Computed values

compound	space group	case	theory	polaron binding energy [eV]	level depth from the CBM (E_CBM − E) [eV]	distortion energy E_dist [eV]
C7H14ClN10NdO6	P-1, No. 2	electron trapped by its own lattice distortion	r2SCAN+rVV10	1.44	3.13	1.69